vdW-DF-C09 gives rhombohedral WMoO$_{6}$ (R3m) ((0001) plane strained biaxially by -0.5%) an effective mass of electrons of 0.83 m0.
r2SCAN predicts that C18H14N2O2Te2 (P21/c) has an effective mass of electrons of 3.88 m0.
vdW-DF-cx predicts that rhombohedral cadmium selenide (R$\bar{3}$m) has an effective mass of electrons of 0.14 m0. Experimentally, CdSe (phase not stated) has an electron mass of 0.13 m_e (300 K, zincblende and wurtzite not distinguished).
PBEsol predicts that tetragonal Rb$_{2}$TiWN$_{4}$ (I$\bar{4}$) (+2% biaxial (001) strain at constant perpendicular cell length) has an effective mass of electrons of 0.53 m0.
AM05 predicts that ZrSrSbAsO8 (#8) has an effective mass of electrons of 0.64 m0.
PBEsol gives monoclinic NaAuTeSe$_{2}$ (C2/c) an effective mass of electrons of 0.30 m0.
rVV10 predicts that triclinic C$_{18}$H$_{10}$Cl$_{2}$ (P$\bar{1}$) (at p = 1 GPa) (remark: doubtful: the cell isn't fully relaxed) has an effective mass of electrons of 4.34 m0.
EV93 gives trigonal Mg$_{3}$Zn$_{3}$Se$_{4}$Te$_{2}$ (P3m1) (keeping the Mg$_{3}$Cd$_{3}$Se$_{4}$Te$_{2}$ lattice) an effective mass of electrons of 0.17 m0.